DFT results

compound & space group & case & theory & remark & magnetization M [μB/atom] \\
\hline
Fe2Co & Fmmm & (001) surface, 5.9 Å film & LDA & - & 2.44 \\
Cs$_{2}$VCl$_{4}$Br$_{2}$ (101) & I4/mmm & 11.9 Å film & LDA & - & 0.11 \\
intermetallic FePd$_{2}$Cu & I4/mmm & - & r2SCAN & - & 0.98 \\
Fe6Ge2P & P-62m & (10-10) surface, 5.5 Å film & PBEsol & - & 1.35 \\
CoPdNi3 & Cm & (010) surface, 7.6 Å film & HSE06 & doubtful: the cells may be in different spin or electronic states, so their differences needn't come from the stated change & 1.03 \\
hexagonal samarium oxide (0001) & P$\bar{3}$m1 & 5.8 Å film & HISS & - & 2.00 \\
LiFeSn2O6 & C2/c & - & LDA+U & not the ground state & 0.50 \\
calcium cobalt manganese oxide (Ca$_{3}$CoMnO$_{6}$) & R$\bar{3}$c & - & r2SCAN & - & 0.55 \\
VOF2 & Imm2 & sheet, 1 layer & BEEF-vdW & - & 0.25 \\
intermetallic FeIr$_{2}$Pd & R$\bar{3}$m & - & r2SCAN & - & 0.72 \\
TlMnSbI$_{6}$ (11$\bar{2}$0) & P312 & 15.0 Å film & r2SCAN & - & 0.56 \\
intermetallic CoPtCu$_{2}$ (100) & I4/mmm & 3.6 Å film & AM05 & - & 0.60 \\
FePt4Zn & P4/mmm & (110) surface, 7.7 Å film & HSE06 & - & 0.70 \\
chromium aluminum carbide (Cr$_{2}$AlC) & R$\bar{3}$m & - & LDA & - & 0.33 \\
Cu2NiGeO5 & C2/m & - & r2SCAN+rVV10 & - & 0.44 \\
LiTiSi$_{2}$O$_{6}$ (001) & C2/c & 7.4 Å film & r2SCAN & - & 0.10 \\
intermetallic CoPt$_{4}$Ni$_{4}$ & I4/mmm & - & r2SCAN & - & 0.76 \\
cobalt palladium nickel boride (CoPdNi$_{4}$B$_{2}$) & Pm & - & HSE03 & - & 0.34 \\
Mn2AuN & R-3m & (11-20) surface, 5.7 Å film & WC & - & 1.31 \\
intermetallic CoNi$_{4}$Ag$_{3}$ & Cmmm & - & LDA & - & 0.45 \\
intermetallic GdRu$_{4}$Sn$_{6}$ & I$\bar{4}$2m & - & r2SCAN & - & 0.65 \\
cesium thallium ruthenium fluoride (Cs$_{2}$TlRuF$_{6}$) & Fm$\bar{3}$m & (110) surface, 13.0 Å film & PBEsol & - & 0.10 \\
calcium vanadium oxide (CaV$_{3}$O$_{8}$) & C2/m & - & vdW-DF2 & - & 0.08 \\
intermetallic Co$_{3}$PtNi$_{3}$ & P6$_{3}$/m & - & HSE06 & - & 1.27 \\
vanadium(III) sulfide (V$_{2}$S$_{3}$) & R$\bar{3}$c & (10$\bar{1}$1) surface, 7.0 Å film & r2SCAN & - & 0.80 \\
inverse Heusler Fe2CoSi & F-43m & (110) surface, 5.9 Å film & HISS & - & 1.86 \\
zirconium molybdenum oxide (ZrMoO$_{4}$) & Cmmm & (100) surface, 10.0 Å film & HISS & - & 0.33 \\
intermetallic CoCuAgAl$_{2}$ & Cmcm & - & WC & - & 0.32 \\
USb & Fm-3m & (001) surface, 9.1 Å film & PBEsol+SOC & - & 1.11 \\
rubidium sodium manganese fluoride (Rb$_{2}$NaMnF$_{6}$) & - & (100) surface slab, about 12 Å thick & r2SCAN & - & 0.40 \\
intermetallic IrNi$_{4}$ (110) & I4/m & 11.9 Å film & HSE06 & - & 0.93 \\
intermetallic MnFe$_{2}$Ni (11$\bar{2}$0) & P$\bar{6}$m2 & 6.1 Å film & PBEsol & doubtful & 1.15 \\